{"compound": "α-cristobalite SiO2(101) with 4.9 single silanols per nm²", "system": "band of the Si-O stretch of OH bonded to Si (mixed with the motion of the slab's own bonds; the higher in wavenumber of 2 such; 2 modes per cell) at the reacting site after the step O-SiMe3* + SiH2Cl2 → O-SiH2Cl* + SiMe3Cl (earlier: SiMe3(NMe2) binds at O-H and loses NMe2 as HNMe2), 1.6 nm² cell", "method": "rev-vdW-DF2", "remark": "the product may have lower forms", "average length of the bonds undergoing the stretching vibration [Å]": 1.639}